Simulation summary

Within DFT-r2SCAN, a tungsten dopant on a gallium site in GaAl₃P₄ in P4̄3m (ordered phase of the alloy) is found to have a net atomic charge of W from Bader analysis, defect charge state +2 of 1.26 e, a net atomic charge of W from Bader analysis, defect charge state +1 of 1.17 e and a net atomic charge of W from Bader analysis, defect charge state -1 of 0.86 e.